Cs2ReBr6 [Fm-3m] by DFT (PBE) → largest atomic moment 1.91 μB, magnetisation 0.00 T, lead of parallel spins over the best other order -9 meV per magnetic atom